DFT results

Within r2SCAN, Sn at the Σ9 (221)[1-10] symmetric tilt grain boundary in bcc Mo (1.12 solute atoms per nm²) (remark: this method missed its lab check) is found to have a segregation energy at the most favorable segregation site, referenced to the lowest-energy bulk Mo site (negative means segregation is favorable) of -1.15 eV.
Within r2SCAN, the carbon–lanthanum complex (C_O–La_Hf) in monoclinic hafnia (charge 0, at a 4-fold site of O, C1 symmetry, local vibrational mode: the highest of 2, mainly a stretch of O-C) (remark: its lab check passed, but had no case like this) is found to have a ν_harm of 1020 cm⁻¹, a harmonic LVM frequency (defect carbon as ¹³C instead of ¹²C) of 997 cm⁻¹ and a harmonic wavenumber after ¹⁶O → ¹⁸O isotopic substitution of one oxygen atom 1.41 Å from the defect's carbon of 996 cm⁻¹.
The phosphorus–zirconium complex (P_Si–Zr_Si) in alpha-quartz silicon dioxide (space group P3221, no. 154) (charge 0, spin 1/2, about C1 symmetry, nucleus: Si with 4 O at 1.61 to 1.63 Å, 3.02 Å from the atom with the most spin) was studied in r2SCAN on HSE06 geometries (remark: this charge is never the stable one; the isotropic part lacks core polarization), where its ²⁹Si isotropic hyperfine coupling constant equals -30.8 MHz and its ²⁹Si dipolar hyperfine coupling T (A∥ = a_iso + 2T) equals -2.92 MHz.
An In atom (bonded to 5 O; 3.48 Å from the defect) at an O vacancy holding one H (charge -1; as H on metal; the missing O was bonded to 2 In, 1 Ga and 1 Zn; nearest metals Ga at 2.1 Å, In at 2.1 Å, Zn at 2.5 Å, In at 2.5 Å and In at 3.6 Å) in amorphous oxide with a metal composition of In:Ga:Zn = 3:2:1 was studied in HSE06 on r2SCAN geometries (remark: such values missed their lab check, which had only other elements; a learned potential made the glass; metals trap two of the electrons, and in HSE06 such forms are almost never as stable as charge +1; includes a lasting rearrangement of the glass), where its quadrupole coupling constant C_Q of ¹¹⁵In equals -194 MHz.
The reaction N-H* + SiH3(NEt2) → N-SiH3* + HNEt2 (first ligand exchange) on β-Si3N4(0001) with NH2 at 6.0 × 10¹⁴ cm⁻² and NH at 6.0 × 10¹⁴ cm⁻² (1.50 nm² cell) was studied in RPBE//r2SCAN+rVV10 (remark: not checked against measurements), where its ΔE_ads of the pre-reaction complex (negative when bound) equals 0.28 eV, its reaction energy from separated reactants to separated products equals -0.23 eV, its energy change on going from infinitely separated reactants to surface-bound products, before any desorb equals 0.19 eV and its energy required to desorb the gaseous product equals -0.42 eV.
Within r2SCAN + T-matrix and Boltzmann transport, Ta on Ga's site in zinc-blende GaSb (space group F-43m) (neutral, 2 unpaired electrons, 1e20 defects/cm³) (remark: this method missed its lab check; leaves out scattering by the defect's spin or reorientation) is found to have a lattice thermal conductivity (T = 300 K, boundary mean free path Λ_b = 20 nm) of 3.64 W/(m·K), a lattice thermal conductivity (T = 300 K, boundary mean free path Λ_b = 100 nm) of 7.21 W/(m·K) and a lattice thermal conductivity (T = 300 K, boundary mean free path Λ_b = 1000 nm) of 12.8 W/(m·K).
Within r2SCAN+rVV10, the band of the O-C stretch of CH3 bonded to O (mixed with the bend of OH bonded to two Al and Hf; one mode per cell) at the reacting site after the step O-H* + Hf(MeCp)2Me(OMe) → O-Hf(MeCp)2(OMe)* + CH4 on α-Al2O3(0001) (hydroxylated, bridging OH: 15.3 nm⁻²) (1.4 nm² cell) (remark: the product may have lower forms) is found to have a fraction of the band's vibrational character from the assigned motion of 67 %.
SiMe3(NMe2) adsorbed on fluorinated bixbyite In2O3(111), with 10.1 F per nm² (coverage 0.56 per nm², intact) was studied in r2SCAN+rVV10 (remark: one of several forms of this termination), where its shortest N(adsorbate)-In(surface) bond length equals 2.36 Å, its largest Si-N bond length change upon adsorption equals 0.110 Å, its largest C-N bond length change upon adsorption equals 0.044 Å and its largest Si-C bond length change upon adsorption equals -0.011 Å.
The reaction O-H* + WF6 → O-WF5* + HF (first ligand exchange) on AlN(10-10) with full OH coverage of the surface Al sites and full H coverage of the surface N sites (one per site) (0.93 nm² cell) was studied in HSE06-D3(BJ)//r2SCAN+rVV10 (remark: not checked against measurements), where its reaction energy from separated reactants to separated products equals -0.69 eV, its reaction energy excluding product desorption (separated reactants to adsorbed products) equals -1.35 eV and its ΔE_des of the gaseous product equals 0.66 eV.
The reaction O-Zr(NMe2)3* + H2O → O-Zr(NMe2)2(OH)* + HNMe2 (co-reactant's ligand exchange; following O-H* + Zr(NMe2)4 → O-Zr(NMe2)3* + HNMe2; the grafted Zr is bonded to two O and one OH of the surface) on a-Ta2O5 with 4.7 OH/nm² (1.27 nm² cell) was studied in r2SCAN+rVV10 (remark: one patch of a glass that a learned potential made; the reference surface relaxed to a lower form; the starting fragment isn't quite the equation's), where its zero-point energy correction to the activation energy from the adsorbed state equals -0.02 eV, its zero-point energy correction to the transition-state energy relative to the separated reactants equals 0.06 eV and its zero-point energy correction to the adsorption energy before reaction equals 0.09 eV.
Ru(dmbd)(CO)3 adsorbed on Ru(0001) precovered with 3.8 CO per nm² (1.59 nm² cell, dmbd: 2,3-dimethylbutadiene) was studied in RPBE//rev-vdW-DF2 (remark: the same calculation in rev-vdW-DF2 missed its lab check on clean surfaces; a ligand is bound by another atom than usual; an adsorbed state may be short-lived), where its surface binding energy of the adsorbate, E_b (negative if bound) equals -0.08 eV.
The reaction Me* + H* → CH4 (ligand's removal by adsorbed hydrogen; following CH4 → Me* + H*) on bare Cu(111) (0.88 nm² cell) was studied in r2SCAN+rVV10 (remark: not checked against measurements), where its barrier height equals 0.98 eV and its reverse barrier from the adsorbed products equals 1.46 eV.
Hf on Al's site next to a vacancy of La in rhombohedral LaAlO3 (space group R-3c) (in its lowest form at each charge) was studied in HSEsol (remark: rough, as the host's stress is far from linear; not checked against measurements), where its trace of the relaxation volume tensor for q = -1, E_F at the VBM equals 14.1 Å³ and its relaxation volume (charge state -1, electron reservoir at the CBM) equals 15.8 Å³.
lithium- and silicon-codoped wurtzite AlN, with 2.08% and 4.17% of cation sites occupied, respectively (stress-free, one quasi-random Al45Si2LiN48 cell, uniform polarization reversal through the layered hexagonal structure) was studied in LDA (remark: the same calculation in r2SCAN+rVV10 missed its lab check; real films switch at far lower fields), where its forward-switching intrinsic E_c, from the steepest gradient of the energy–polarization path equals 27.1 MV/cm and its theoretical intrinsic coercivity from the steepest slope of the polarization-reversal path, backward equals 27.3 MV/cm.
O-deficient site (V_O) with added Se close to the a-Al2O3/a-InGaZnO4 interface (0.2 Å into the amorphous InGaZnO4 from interface 1) was studied in HSE06 (remark: one site in one model; a metastable level; the glass itself may hold the carrier; the passivant doesn't stay bonded at the defect; includes a wider rearrangement of the stack; its depth differs with its charge; this method missed its lab check), where its E(+5/+4) − E_V, with E_V of amorphous InGaZnO4 equals 0.95 eV.
Within PBEsol ΔSCF on r2SCAN+rVV10 geometries, a surface Zr atom (bonded to 6 O, and to C of the adsorbate; 1.6 Å below the adsorbate-free surface's top heavy atom) beside intact adsorbed Pt(MeCp)Me3 on hydroxylated (-111) surface of monoclinic ZrO2 with 4.5 bridging OH groups per nm² (coverage 0.75 per nm²) (remark: its lab check passed, but had no case like this; less sure for a transition metal in a compound) is found to have a XPS chemical shift of Zr 3d5/2 from the substrate component of -0.28 eV.